Computed values

At the PET-MAD-S 1.6 (machine-learned potential) level, TaVN₂ in P6̄m2, hexagonal (P-6m2 order with 33% unlike pairs) shows a volume of 11.3 Å³ per atom.